Calculated properties

formula & space group & system & theory & result \\
\hline
Hf$_2$TiCN$_2$ & P$\bar{3}$m1, #164 & neutral Va$_{\mathrm{Hf}}$ defect, calculated in a cell of 24 atoms & TPSS & density of states within about 0.4 eV of the Fermi energy 0.277 states/eV per atom \\
GeSiO4 & P21/c & - & PBE & unit-cell parameter a 5.169 Å; b 4.370 Å; cell length c 5.169 Å \\
Zr2CSn MAX phase & P63/mmc & - & r²SCAN & density of states within about 0.4 eV of the Fermi energy 0.370 states/eV per atom \\
KYF$_4$ & R$\bar{3}$m, #166 & (11$\bar{2}$0) surface, 8.1 Å thick film & PBEsol & E$_{surf}$ 0.39 J/m2 \\
Cu$_2$CdTiS$_4$ & I$\bar{4}$2m, #121 & - & PBEsol & unit-cell parameter a 5.437 Å; cell length c 10.55 Å; calculated density 4.424 g/cm^3; average nearest-neighbor distance ⟨d$_{NN}$⟩ 2.306 Å; shortest interatomic distance 2.275 Å \\
HfTiO4 & C2 & (100) surface, 9.7 Å film & MACE-MPA-0+D3(BJ) (machine-learned potential) & E$_{surf}$ 1.21 J/m2 \\
WMoS2Te2 & P-6m2 & neutral S vacancy, 24-atom cell & PBE+D3(BJ) & avg. 1NN radial relaxation around the defect (+ outward, − inward) -0.019 Å; displacement d$_{max}$ of the most displaced host atom 0.039 Å \\
Al$_4$HfZrC$_5$ & R3m, #160 & neutral Va$_{\mathrm{Al}}$ defect (site 2 of 4), 33-atom simulation cell, with respect to the elemental phases & SevenNet-0 (machine-learned potential) & defect formation energy 4.61 eV \\